Computed values

In$_2$PBi in I$\bar{4}$2d, neutral $\mathrm{V_{Bi}}$, 32-atom cell, from the pure elements
functional: BEEF-vdW
remark: doubtful: it includes the strain energy of another functional's geometry
formation energy: 1.31 eV

Sb3AsTe3 in C2/m
functional: DFT-LDA
density of states within about 0.4 eV of the Fermi level: 0.181 states/eV per atom

(110)-oriented ordered NiGa$_{0.8}$Al$_{0.2}$ surface in P4/mmm, 6.1 Å film
functional: HSEsol
calculated band gap: 0.00 eV

ordered HgS$_{0.5}$Se$_{0.25}$Te$_{0.25}$ in Pmm2, $\mathrm{As_{Se}}$, 1 in 4
functional: N12
remark: doubtful: it includes the strain energy of another functional's geometry
substitution energy: 1.18 eV